Simulation summary

bare TiN(100) slab, reaction Zr(NMe2)4 → Zr(NMe2)3* + NMe2* (Zr(NMe2)4 = tetrakis(dimethylamido)zirconium), 1.16 nm² surface unit cell by r²SCAN+rVV10 (remark: crowded by its periodic images) -> Zr–N separation at the saddle point for the bond that breaks 3.43 Å, TS imaginary frequency (lower bound) 153 1/cm